DFT results

Calculations on Sr3As4 (Fdd2, orthorhombic) (element: As) with r²SCAN yield a mean screening shift of the As 3d5/2 core level of 0.24 eV.
With r²SCAN, we obtain for GdNi2Ge2 (I4/mmm) a degree of elongation of the equilibrium particle shape of 1, a flatness of the equilibrium crystal shape of 1.41, a weighted surface energy γ̄ (Wulff shape) of 1.309 J/m^2, an E_f of a 5 nm nanoparticle of -0.521 eV/atom and a sphericity of the Wulff shape of 0.91.
With r²SCAN, we obtain for Hf24Mo8C32O (P1) (no spin) an enthalpy of formation of -0.81 eV/atom.
With r2SCAN+U, we obtain for ZnMo8O10 (Cc) an average volume per atom of 12.7 Å³/atom.